Ca2AlTaO6 in P2_1/c, no. 14; PBEsol; calculated widest band gap in the vicinity of the Fermi level: 4.301 eV; calculated electronic gap between occupied and empty levels: 4.301 eV
SrSn2Se3 in P-3m1, As substituting for Se (next to 6 Sn), 1 in 12; PBEsol (remark: doubtful: the moment doesn't fit the electron count, so bands are partly filled on this k-mesh); calculated electronic gap between occupied and empty levels: 0.000 eV
YbCu4Al8 in Immm, neutral Yb-on-Cu antisite, 26-atom cell; HSE06; electronic density of states near the Fermi level (within about 0.4 eV): 0.263 states/eV per atom
NbPd2 in Immm, V substituting for Nb, 1 in 9; r2SCAN; electronic density of states near the Fermi level (within about 0.4 eV): 0.629 states/eV per atom
Ni2CuIn2, thin (11-20)-oriented layer, about 8 Å thick (on the ordered crystal's own axes); BLYP; electronic density of states near the Fermi level (within about 0.2 eV): 0.617 states/eV per atom
CrSeBr, two-dimensional (2D) nanosheet; HSE06; electron affinity: 5.43 eV
IrPTe in P2_1/c, no. 14; optPBE-vdW; calculated minimum direct band gap: 0.884 eV
In7HgP4As4 in P1, no. 1, far pair; r2SCAN+D3(BJ); calculated widest band gap in the vicinity of the Fermi level: 0.415 eV; calculated electronic gap between occupied and empty levels: 0.000 eV
ζ-Fe2N-type CV2(110) surface, 10.6 Å film; TASK; electronic density of states near the Fermi level (within about 0.2 eV): 0.621 states/eV per atom
ScGaAl(100) surface in Pnma, no. 62, 9.9 Å film; BEEF-vdW (remark: doubtful: it includes the strain energy of another functional's geometry); surface energy σ: 1.57 J/m2
Hf3Zr4TaN8 in P3m1, no. 156; TPSS (remark: doubtful: it includes the strain energy of another functional's geometry); enthalpy of formation: -1.72 eV per atom
ordered Zr0.5Ti0.5Au3 in C2/m, no. 12, Hf atom occupying a Zr lattice site (HfZr), 1 in 4; r2SCAN; lattice constant a: 8.737 angstrom; unit cell dimension b: 4.313 angstrom; unit-cell edge length c: 8.594 angstrom; average distance from the impurity site to the 12 nearest atoms: 2.940 angstrom; change in average atomic volume: -0.212 %
CoPt2Ni(100) surface in I4/mmm, no. 139, 3.8 Å film; r2SCAN; nearest-neighbor distance averaged over all atoms: 2.543 angstrom; slab thickness between the outermost nuclei: 1.864 angstrom; shortest interatomic distance: 2.525 angstrom
In4GaAs2Sb3 in I-4m2; r2SCAN; lattice constant a: 4.454 angstrom; unit-cell edge length c: 31.41 angstrom; mass density: 5.565 g/cc; nearest-neighbor distance averaged over all atoms: 2.704 angstrom; shortest interatomic distance: 2.560 angstrom
Mg3Zn2In, thin (110)-oriented layer, about 9 Å thick (on the ordered crystal's own axes), with Ag for the outermost Mg; PBEsol; work function φ: 4.08 eV
TiTa2Nb6(001) surface in C2/m, no. 12, 5.0 Å film; r2SCAN; electronic density of states near the Fermi level (within about 0.2 eV): 1.390 states/eV per atom
LuScCF2 in C2/m; r2SCAN; incompressibility: 112 GPa
Pt2CuGa in I4/mmm, (100) surface, 6.0 Å film; MS-PBEl; work function φ: 4.87 eV
Pt2CuZn in R-3m, (11-20) surface, 6.9 Å film; optB88-vdW; work function φ: 4.89 eV
MgLaIrSi2(100) surface in I-4m2, no. 119, 8.2 Å film; r2SCAN+rVV10 (remark: doubtful: it includes the strain energy of another functional's geometry); surface energy σ: 1.61 J/m2
Sc3In3Al2N8 in P3m1, no. 156, Zn atom occupying an Al lattice site (ZnAl) (site 2 of 2), 1 in 4; r2SCAN; lattice constant a: 6.891 angstrom; unit-cell edge length c: 5.375 angstrom; average distance from the impurity site to the 4 nearest atoms: 2.034 angstrom; change in average atomic volume: 0.938 %
MgO in P3m1, no. 156, Cl atom occupying an O lattice site (ClO) (site 4 of 6), 1 in 24; PBEsol; calculated widest band gap in the vicinity of the Fermi level: 3.218 eV; calculated electronic gap between occupied and empty levels: 0.000 eV [lab value: undoped MgO (Fm-3m): band gap = 7.77 eV]
D022 TaAl3 in I4/mmm, no. 139, Re atom occupying a Ta lattice site (ReTa), 1 in 9; WC; electronic density of states near the Fermi level (within about 0.4 eV): 0.256 states/eV per atom
ZrS2I2 in P-1, no. 2; r2SCAN+D3(BJ); electron effective mass m*: 1.96 m_e